We ran r2SCAN on a neutral S-on-Si antisite (S_Si) in ZrSiS in #129 (24-atom cell) and found that its average outward displacement of the defect's nearest neighbors is 0.027 Å and its largest displacement magnitude among host-lattice atoms is 0.082 Å.

We ran PBE on a neutral W-on-Ti antisite (W_Ti) (site 4 of 4) in Ti9WGe6 in #38 (32-atom cell) and found that its average outward displacement of the defect's nearest neighbors is 0.008 Å and its largest displacement magnitude among host-lattice atoms is 0.122 Å.

When a neutral In vacancy (V_In) in InGa2AlO6 in #146 (40-atom cell) is calculated with LDA, the average outward displacement of the defect's nearest neighbors is 0.103 Å and the largest displacement magnitude among host-lattice atoms is 0.192 Å.

We ran PBEsol on a neutral Ge vacancy (V_Ge) (site 4 of 5) in GeC in #156 (30-atom cell) and found that its average outward displacement of the defect's nearest neighbors is 0.175 Å and its largest displacement magnitude among host-lattice atoms is 0.177 Å.

We ran r2SCAN on a neutral In vacancy (V_In) (next to 3 As and 1 Sb) in In4PAs2Sb in #156 (32-atom cell) and found that its average outward displacement of the defect's nearest neighbors is -0.252 Å and its largest displacement magnitude among host-lattice atoms is 0.400 Å.

We ran LDA on a neutral Ga vacancy (V_Ga) in In2GaAs3 in #119 (30-atom cell) and found that its average outward displacement of the defect's nearest neighbors is -0.284 Å and its largest displacement magnitude among host-lattice atoms is 0.295 Å.

When a neutral W vacancy (V_W) (next to 6 Si, 4 Ti and 2 W) in TiW2NbSi4 in #25 (32-atom cell) is calculated with r2SCAN, the average outward displacement of the defect's nearest neighbors is -0.040 Å and the largest displacement magnitude among host-lattice atoms is 0.153 Å.

We ran r2SCAN on a neutral As-on-Al antisite (As_Al) (site 3 of 3) in GaAlPAs in #25 (24-atom cell) and found that its average outward displacement of the defect's nearest neighbors is 0.133 Å and its largest displacement magnitude among host-lattice atoms is 0.140 Å.

When a neutral Al-on-Ti antisite (Al_Ti) (site 1 of 2) in Ti4InAlC2 in #187 (32-atom cell) is calculated with PBE, the average outward displacement of the defect's nearest neighbors is 0.025 Å and the largest displacement magnitude among host-lattice atoms is 0.026 Å.

When a neutral Sn vacancy (V_Sn) in Pb2SnS2Se in #156 (under +1% of biaxial strain in the (0001) plane, 24-atom cell) is calculated with PBE, the average outward displacement of the defect's nearest neighbors is 0.069 Å and the largest displacement magnitude among host-lattice atoms is 0.276 Å.

We ran r2SCAN on a neutral Se-on-S antisite (Se_S) in MgCdSSe in #156 (36-atom cell) and found that its average outward displacement of the defect's nearest neighbors is 0.087 Å and its largest displacement magnitude among host-lattice atoms is 0.095 Å.

We ran r2SCAN on a neutral B vacancy in HfB2 in P-3m1 (54-atom cell) and found that its average outward displacement of the defect's nearest neighbors is 0.074 Å and its largest displacement magnitude among host-lattice atoms is 0.074 Å.

When a neutral Mo-on-Al antisite (Mo_Al) in MoAlB MAB phase (30-atom cell) is calculated with r2SCAN (remark: doubtful: the result may have an error that comes from the set-up or the analysis), the average outward displacement of the defect's nearest neighbors is 0.033 Å.

When a neutral Si-on-Ti antisite (Si_Ti) in TiSi in #65 (32-atom cell) is calculated with PBE, the average outward displacement of the defect's nearest neighbors is -0.014 Å and the largest displacement magnitude among host-lattice atoms is 0.207 Å.

When a neutral P vacancy (V_P) (site 3 of 5) in Ga3Al3P5As in #156 (36-atom cell) is calculated with PBEsol, the average outward displacement of the defect's nearest neighbors is -0.218 Å and the largest displacement magnitude among host-lattice atoms is 0.324 Å.

We ran PBEsol on a neutral N vacancy (V_N) in willemite-II Si3N4 (28-atom cell) and found that its average outward displacement of the defect's nearest neighbors is -0.062 Å and its largest displacement magnitude among host-lattice atoms is 0.079 Å.

When a neutral Ge vacancy (V_Ge) (site 1 of 4) in ordered Sn0.125Si0.375Ge0.5 in #160 (32-atom cell) is calculated with PBEsol, the average outward displacement of the defect's nearest neighbors is -0.594 Å and the largest displacement magnitude among host-lattice atoms is 1.918 Å.

We ran PBE+D3(BJ) on a neutral Se vacancy (V_Se) (site 2 of 4) in NbW3Se8 in #25 (24-atom cell) and found that its average outward displacement of the defect's nearest neighbors is -0.111 Å and its largest displacement magnitude among host-lattice atoms is 0.147 Å.

We ran r²SCAN+D3(BJ) on a neutral Se vacancy (V_Se) (next to 3 Ge) in ordered Sn0.5Ge0.5Se2 in #164 (24-atom cell) and found that its average outward displacement of the defect's nearest neighbors is 0.139 Å and its largest displacement magnitude among host-lattice atoms is 0.141 Å.

We ran PBE on a neutral Nb vacancy (V_Nb) in TiNbSi4 in #38 (30-atom cell) and found that its average outward displacement of the defect's nearest neighbors is -0.118 Å and its largest displacement magnitude among host-lattice atoms is 0.199 Å.

When a neutral Al vacancy (V_Al) in AlSb in #156 (under +1% of biaxial strain in the (0001) plane, 36-atom cell) is calculated with PBE, the average outward displacement of the defect's nearest neighbors is -0.152 Å and the largest displacement magnitude among host-lattice atoms is 0.348 Å.

We ran r2SCAN on a neutral Sb vacancy (V_Sb) in pyrite-type PtSb2 (24-atom cell) and found that its average outward displacement of the defect's nearest neighbors is -0.022 Å and its largest displacement magnitude among host-lattice atoms is 0.289 Å.

When a neutral Pd vacancy (V_Pd) in L12 Pd3Fe (32-atom cell) is calculated with PBEsol, the average outward displacement of the defect's nearest neighbors is -0.049 Å and the largest displacement magnitude among host-lattice atoms is 0.068 Å.

When a neutral Br vacancy (V_Br) (next to 8 Br and 6 Cs) in Cs6CdZnBr10 in #121 (36-atom cell) is calculated with PBE, the average outward displacement of the defect's nearest neighbors is -0.075 Å and the largest displacement magnitude among host-lattice atoms is 0.516 Å.

We ran PBE on a neutral Sn-on-Pb antisite (Sn_Pb) in Pb2SnTiO6 in #6 (30-atom cell) and found that its average outward displacement of the defect's nearest neighbors is 0.032 Å and its largest displacement magnitude among host-lattice atoms is 0.232 Å.

We ran PBE on a neutral In-on-Al antisite (In_Al) (site 3 of 3) in Sc2In3Al3N8 in #8 (32-atom cell) and found that its average outward displacement of the defect's nearest neighbors is 0.199 Å and its largest displacement magnitude among host-lattice atoms is 0.210 Å.

When a neutral O vacancy (V_O) (site 2 of 4) in K3Ta2NbO9 in #123 (30-atom cell) is calculated with PBEsol, the average outward displacement of the defect's nearest neighbors is 0.164 Å and the largest displacement magnitude among host-lattice atoms is 0.167 Å.

When a neutral O vacancy (Vac_O) (next to 1 Li, 1 Mn and 1 V) in Li2MnFeV2O8 in #12 (42-atom cell) is calculated with PBEsol, the average outward displacement of the defect's nearest neighbors is 0.048 Å and the largest displacement magnitude among host-lattice atoms is 0.120 Å.

We ran PBE+D3(BJ) on a neutral Se-on-S antisite (site 1 of 3) in Nb2S3Se in P3m1 (24-atom cell) and found that its average outward displacement of the defect's nearest neighbors is 0.070 Å and its largest displacement magnitude among host-lattice atoms is 0.072 Å.

We ran PBEsol on a neutral Si vacancy (V_Si) (next to 1 Ge and 3 Si) in ordered Ge0.125Si0.875 in #215 (32-atom cell) and found that its average outward displacement of the defect's nearest neighbors is -0.172 Å and its largest displacement magnitude among host-lattice atoms is 0.350 Å.

When a neutral Al vacancy (V_Al) in ordered Ga0.5Al0.5P in #115 (32-atom cell) is calculated with PBEsol, the average outward displacement of the defect's nearest neighbors is -0.134 Å and the largest displacement magnitude among host-lattice atoms is 0.135 Å.

We ran r²SCAN+D3(BJ) on a neutral Se-on-Pt antisite (Se_Pt) in SnPtS2Se2 in #156 (24-atom cell) and found that its average outward displacement of the defect's nearest neighbors is 0.140 Å and its largest displacement magnitude among host-lattice atoms is 0.178 Å.